According to HSE06, ordered Mg0.375Zn0.625S [P3m1] has a calculated maximum bandgap in the neighbourhood of the Fermi energy of 3.528 eV and a calculated occupied-unoccupied gap of 3.528 eV.

According to PBEsol, V_{O} (q = 0) in lithium barium niobium oxide Li3BaNb4O12 [Im-3] (40-atom simulation cell, with respect to the elemental phases) has an E_f of 6.0 eV.

At the vdW-DF3-opt2 level, the (110) surface of Zn2ZrF8 [C2/m] (11.2 Å film) shows a calculated energy band gap of 4.5 eV.

At the PBEsol level, the strontium copper manganese germanide SrCuMnGe2 [I-4m2] (remark: without LO-TO splitting) shows an ω_max(Γ) of 250 1/cm.

According to r2SCAN, a (10-11) film of VSn intermetallic (thickness ≈ 8 Å) has an electronic density of states near the Fermi level (within about 0.2 eV) of 0.829 states/eV per atom.

According to PET-OMAD-S (machine-learned potential), Ag_{i} (q = 0) in La2YAg intermetallic [C2/m] (32-atom simulation cell, with respect to the elemental phases) has an E_f of -0.2 eV.

According to PBEsol, Pt_{Zn} (q = 0) (5-fold site) in Sr2Pt4Zn3Ga intermetallic [P-4m2] (supercell of 30 atoms) has an electronic density of states near the Fermi level (within about 0.4 eV) of 0.350 states/eV per atom.

At the r2SCAN level, Zn_{Co} (q = 0) (site 2 of 3) in Y4Co3Zn intermetallic [Pmm2] (32-atom simulation cell, with respect to the elemental phases) shows an E_f of -0.6 eV.